3R-niobium disulfide was studied in r2SCAN+D3(BJ), where its cell length a equals 3.330 Å, its c equals 18.15 Å, its density ρ equals 4.490 g/cm^3, its mean nearest-neighbour distance equals 2.470 Å and its mean Nb–neighbor distance (6 nearest neighbors) equals 2.470 Å. Measurements on it find a = 3.33, c = 17.891 Å (rhombohedral) and a density of 4.4 g/cm³ (rhombohedral, 298 K).
Within r²SCAN, the Ir-Al compound IrAl3 (P6_3/mmc) is found to have a cell length a of 4.270 Å, a c of 7.746 Å, a density ρ of 7.417 g/cm^3, a mean nearest-neighbour distance of 2.510 Å and a closest atom–atom distance of 2.465 Å. Experimentally, it has c = 7.756 Å (Na3As type).
Se substituting for Te in Cu3TaTe4 (P-43m) (1 in 16) was studied in r²SCAN, where its cell length a equals 5.944 Å, its average distance from the impurity site to the 4 nearest atoms equals 2.465 Å and its change in average atomic volume equals -0.869 %.
Within r²SCAN, the Ca-Ni-Sn compound Ca3Ni4Sn4 (I-43m) is found to have a cell length a of 7.717 Å.
Within r²SCAN, Zr_Ti in titanium rhodium arsenide TiRhAs (Pnma) (dopant: Zr, 25%) is found to have a cell length a of 6.445 Å, a b-axis lattice constant of 3.839 Å, a c of 7.443 Å, an average distance from the impurity site to the 15 nearest atoms of 3.016 Å and a change in average atomic volume of 2.749 %.
the Fe-Al compound Fe3Al4 (I4/mmm) was studied in GGA-PBEsol, where its cell length a equals 2.972 Å and its c equals 19.65 Å.
Within HSE, Al4 As3 Cd1 Sb1 Se1 (Pm) is found to have a cell length a of 7.152 Å, a b-axis lattice constant of 4.128 Å, a c of 17.18 Å, a density ρ of 4.269 g/cm^3, a mean nearest-neighbour distance of 2.484 Å and a lattice parameter β (conventional cell) of 97.95 °.
Br2 Fe1 H4 O2 (C2/m) was studied in r²SCAN, where its cell length a equals 7.653 Å, its b-axis lattice constant equals 8.922 Å and its c equals 3.795 Å.